Sn3NiCa (space group I4mm), (112) surface, NSP calculation; DFT (r2SCAN); surface energy per unit area: 0.63 J/m^2
Y4PtIn (space group F-43m), (100) surface; DFT (r2SCAN); surface energy per unit area: 1.25 J/m^2